Simulation summary

At the r2SCAN+rVV10 shifted to the HSE06 gap level, Y2PoS2 [P-3m1] shows a long-wavelength limit of the optical refractive index n∞ of 2.72, an electronic part of the relative permittivity (εel) of 7.42, an index of refraction at 589 nm of 2.99, an optical birefringence (λ → ∞) of 0.008, a birefringence at a wavelength of 589 nm of 0.040 and an E_onset (direct absorption, α = 1/μm) of 2.82 eV. At the r2SCAN shifted to the HSE06 gap level, alpha-Y2TiO5 shows a long-wavelength limit of the optical refractive index n∞ of 1.97, an electronic part of the relative permittivity (εel) of 3.86, an index of refraction at 589 nm of 2.00, an optical birefringence (λ → ∞) of 0.015, a birefringence at a wavelength of 589 nm of 0.016 and a V-number of 38. At the r2SCAN+rVV10 shifted to the HSE06 gap level, Li3PmTm2Te6 [C2/m] shows a long-wavelength limit of the optical refractive index n∞ of 2.77, an electronic part of the relative permittivity (εel) of 7.68, an index of refraction at 589 nm of 3.16, an optical birefringence (λ → ∞) of 0.138, a birefringence at a wavelength of 589 nm of 0.271 and an E_onset (direct absorption, α = 1/μm) of 2.76 eV. At the r2SCAN shifted to the HSE06 gap level, Sr2Te3O8 [C2/c] shows a long-wavelength limit of the optical refractive index n∞ of 1.74, an electronic part of the relative permittivity (εel) of 3.04, an index of refraction at 589 nm of 1.78, an optical birefringence (λ → ∞) of 0.100, a birefringence at a wavelength of 589 nm of 0.112 and a V-number of 30.